Computed values

HfNbVN3 in P312
functional: HISS
total magnetic moment per atom: 0.17 μB per atom

FeNi2MgN in P4/mmm
functional: DFT-HSE06
total magnetic moment per atom: 0.60 μB per atom

CrIr3 in Pm-3m
functional: DFT (LDA)
total magnetic moment per atom: 0.26 μB per atom

MnZnS2 in P-4m2
functional: rVV10
total magnetic moment per atom: 0.00 μB per atom

ordered Zr0.5Ti0.5Cl2F in I4/mmm
functional: vdW-DF-C09
total magnetic moment per atom: 0.24 μB per atom

NbFeCoSi in F-43m
functional: r²SCAN+rVV10
total magnetic moment per atom: 0.50 μB per atom

L10 MnAl, -1% axial strain in the [100] direction
functional: HISS
total magnetic moment per atom: 2.04 μB per atom

Fe2Pd3Zn in P4/mmm
functional: DFT-r2SCAN
total magnetic moment per atom: 1.18 μB per atom

Co4Ni3Pt3Cu2 in I4/mmm
functional: DFT-r2SCAN
total magnetic moment per atom: 0.91 μB per atom

MgHfCoGa in F-43m, lattice parameters set to MgHfRhGa values
functional: DFT (LDA)
total magnetic moment per atom: 0.00 μB per atom

FeIr7 in Fm-3m, P = 5 GPa
functional: AM05
remark: not the ground state
total magnetic moment per atom: 0.40 μB per atom

Gd3YIr6Ga2 in R3m
functional: DFT-r2SCAN
total magnetic moment per atom: 1.78 μB per atom

Ba2LaRuO6 in R-3, (0001) in-plane biaxial strain of +1.5%
functional: LDA (VWN)
remark: not the ground state
total magnetic moment per atom: 0.29 μB per atom

CuCrSe2 in R3m
functional: HSE12
total magnetic moment per atom: 0.75 μB per atom

V3MoS5Se3 in P3m1, lattice parameters set to W3MoS5Se3 values
functional: DFT-r2SCAN
total magnetic moment per atom: 0.24 μB per atom

SrCr2C2 in I4/mmm
functional: DFT-r2SCAN
total magnetic moment per atom: 0.79 μB per atom

KMnSe2 in I-4m2
functional: optB88-vdW
total magnetic moment per atom: 1.00 μB per atom

Cd2MnI2Cl4 in C2/m
functional: LDA (VWN)
total magnetic moment per atom: 0.56 μB per atom

WRu3Co2 in P-6m2
functional: AM05
total magnetic moment per atom: 0.37 μB per atom

PtNO2F6 in Cmmm, P = 6 GPa
functional: optPBE-vdW
total magnetic moment per atom: 0.10 μB per atom

ZrVO4 in Pc
functional: TASK
total magnetic moment per atom: 0.17 μB per atom

cubic double perovskite Ba2ErTaO6
functional: DFT-r2SCAN
total magnetic moment per atom: 0.30 μB per atom

Co2GaGe in Fm-3m, (001) in-plane biaxial strain of +4.5%
functional: TM
total magnetic moment per atom: 0.33 μB per atom

CrGa2Te4 in P-3m1
functional: DFT-PBEsol
total magnetic moment per atom: 0.52 μB per atom